DFT results

BEEF-vdW gives a (11-20) film of RhCo3Pt (about 8 Å thick, with Ir for the outermost Rh) a magnetization M of 1.21 μB per atom.
SevenNet-l3i5 (machine-learned potential) gives the (11-20) rhombohedral CaLaAsSe surface (R3m, No. 160) (6.4-Å-thick slab) a surface energy per unit area of 0.92 J m-2.
r2SCAN gives a (0001) film of ScZr3In3 (about 12 Å thick (on the ordered crystal's own axes), with Al for the outermost In) a vacuum work function of 3.88 eV.
r2SCAN predicts that Si substituting for Ti in rock-salt TiN (Fm-3m) (1 in 27) has a DOS within ~0.4 eV of EF of 0.391 states/eV per atom.
r2SCAN gives the (11-20) surface of TiZnGa (P-6m2) (12.5 Å film) a vacuum work function of 4.68 eV.
r2SCAN predicts that a neutral Mo vacancy in tetragonal Ti3Mo2Cu (P4/mmm, No. 123) (simulation box of 24 atoms) has a DOS within ~0.4 eV of EF of 1.088 states/eV per atom.
rVV10 predicts that a Te atom occupying an I lattice site in rhombohedral CaI2 (R-3m, No. 166) (1 in every 24 substituted) has a M_tot per cell of 1 Bohr magnetons.
HSE12 gives a Ti atom occupying a Zr lattice site (site 1 of 2) in monoclinic Zr3Ta4C7 (C2/m, No. 12) (1 in every 9 substituted) a DOS within ~0.4 eV of EF of 0.198 states/eV per atom.
SevenNet-l3i5 (machine-learned potential) predicts that the (100) tetragonal BaNiZnAs2 surface (I-4m2, No. 119) (4.1-Å-thick slab) has a surface energy per unit area of 0.43 J m-2.
GAM gives the (10-10) hexagonal MgYPd surface (P-62m, No. 189) (19.2-Å-thick slab) (remark: doubtful: it includes the strain energy of another functional's geometry) a surface energy per unit area of 1.36 J m-2.
HSE06 predicts that rhombohedral La2GaTe (R-3m, No. 166) (remark: doubtful: it includes the strain energy of another functional's geometry) has a formation enthalpy of -1.19 eV atom⁻¹.
vdW-DF3-opt1 gives the (11-20) surface of YPt2Ge (P63/mmc) (10.8 Å film) (remark: doubtful: it includes the strain energy of another functional's geometry) a surface energy per unit area of 1.48 J m-2.
HISS gives a Mg atom occupying an In lattice site (next to 12 In) in cubic YIn7 (Fm-3m, No. 225) (1 in every 28 substituted) a DOS within ~0.4 eV of EF of 0.404 states/eV per atom.
LDA predicts that tetragonal Ag9Zn2Al (P4/mmm, No. 123) has a DOS within ~0.4 eV of EF of 0.297 states/eV per atom.
PBE0+SOC gives NaLi2Lu3Rh3Sb3 (Imm2) a volume per atom of 17.9 Å³ per atom.
rVV10 gives an As atom occupying a Sb lattice site in rhombohedral Sb2STe2 (R-3m, No. 166) (1 in every 14 substituted) a ΔE_sub of 0.40 eV.